Simulation summary

compound	symmetry	functional	net spin moment [μ_B/atom]
CsSr4YAs4 (cesium strontium yttrium arsenide)	Cc, #9	DFT-r2SCAN	0.00
CuCdO2 (copper cadmium oxide)	P2/c, #13	r²SCAN+U	0.03
Ta2Te5 (tantalum telluride)	Pmm2, #25	r²SCAN+rVV10	0.00
Sn2SiO6	P21, #4	r²SCAN+rVV10	0.00